We ran DFT (r2SCAN) on a (110) slab of titanium(IV) carbonate (space group Pa-3, No. 205) and found that its surface energy σ is 0.8 J/m2.